[PET-OMat-S (machine-learned potential)] MgZn4S4Se (No. 44): Voigt–Reuss–Hill shear modulus = 28.80 GPa, aggregate Young's modulus Y (VRH) = 74.95 GPa, ν (Hill average) = 0.301, longitudinal acoustic velocity (polycrystalline average) = 5.149 km/s, aggregate shear-wave velocity VS = 2.746 km/s, θD from elastic constants = 328.8 K
[SevenNet-0 (machine-learned potential)] Zr2TiCu (No. 123) (remark: doubtful: it relaxed to a cell whose proportions differ from the given one's by over 8%): Voigt–Reuss–Hill shear modulus = 20.00 GPa, aggregate Young's modulus Y (VRH) = 56.69 GPa, C11 = 133.5 GPa, C12 = 109.5 GPa, C13 = 103.8 GPa, C33 = 127.3 GPa
[r2SCAN meta-GGA] TiGeO4 (Cmmm): Voigt–Reuss–Hill shear modulus = 132.8 GPa, aggregate Young's modulus Y (VRH) = 336.5 GPa, ν (Hill average) = 0.267, longitudinal acoustic velocity (polycrystalline average) = 9.010 km/s, aggregate shear-wave velocity VS = 5.082 km/s
[PET-MAD-S 1.6 (machine-learned potential)] La4PSbBi2 (No. 10): Voigt–Reuss–Hill shear modulus = 29.95 GPa, aggregate Young's modulus Y (VRH) = 74.06 GPa, ν (Hill average) = 0.236, longitudinal acoustic velocity (polycrystalline average) = 3.545 km/s, aggregate shear-wave velocity VS = 2.083 km/s, θD from elastic constants = 212.4 K
[PET-MAD-S 1.6 (machine-learned potential)] KNaN2Cl (No. 12): Voigt–Reuss–Hill shear modulus = 14.28 GPa, aggregate Young's modulus Y (VRH) = 35.45 GPa, max. Γ phonon freq. (computed cell) = 1941 1/cm, K2N2Cl–Na2N2Cl mixing energy (C2/m endmembers as reference) = 16.63 meV atom⁻¹, ν (Hill average) = 0.241, longitudinal acoustic velocity (polycrystalline average) = 4.471 km/s
[PET-OMAD-S (machine-learned potential)] TaMo2 (No. 63): Voigt–Reuss–Hill shear modulus = 84.68 GPa, aggregate Young's modulus Y (VRH) = 226.8 GPa, ν (Hill average) = 0.339, longitudinal acoustic velocity (polycrystalline average) = 5.191 km/s, aggregate shear-wave velocity VS = 2.563 km/s, θD from elastic constants = 339.9 K
[PET-OMat-S+D3(BJ) (machine-learned potential)] Sc4SeS3Cl4 (Fmm2): Voigt–Reuss–Hill shear modulus = 22.06 GPa, aggregate Young's modulus Y (VRH) = 53.55 GPa, max. Γ phonon freq. (computed cell) = 339.1 1/cm, ScSCl–ScSeCl mixing energy (Pmmn endmembers as reference) = 3.489 meV atom⁻¹, ν (Hill average) = 0.214
[DFT (PBEsol)] Hg2Cd2SeTe3 (No. 42): Voigt–Reuss–Hill shear modulus = 13.79 GPa, aggregate Young's modulus Y (VRH) = 37.43 GPa, ν (Hill average) = 0.358, longitudinal acoustic velocity (polycrystalline average) = 3.010 km/s, aggregate shear-wave velocity VS = 1.417 km/s, θD from elastic constants = 148.2 K